* clean TiN(100) surface, etch step *Ti + *NH2 + HCl(g) → *Ti-Cl + NH3(g) (HCl turning NH2 into NH3; once the site has reacted with 2 HCl), 1.16 nm^2 surface supercell: r2SCAN+rVV10 d_Ti-Cl (new bond, product) 2.34 Å
* fluorinated (110) facet of rutile-phase TiO2 bearing 5.2 terminally bonded and 5.2 bridge-bonded fluorine atoms per nm², etch step *TiF2 + HCl(g) → *TiF2-Cl + H (on 1 O) (HCl splitting its H-Cl bond), site with four Ti–O bonds (1.86, 1.90, 1.90, 2.02 Å) and two Ti–F bonds (1.97, 1.97 Å) on one Ti in the starting structure, 1.15 nm² per cell: r2SCAN+rVV10 (remark: a surface atom is also pulled from its site; sensitive to the slab's thickness; the surface is metastable, as it has a lower form) d_Ti-Cl (new bond, product) 2.17 Å